Simulation summary

Crystal; Space group; Method; Formation energy per atom [eV per atom]
rhombohedral Ge4 Sn3; R-3m, no. 166; DFT-r2SCAN; 0.04
trigonal Ca1 O8 P2 Zr1; P-3m1, no. 164; SevenNet-0 (machine-learned potential); -2.78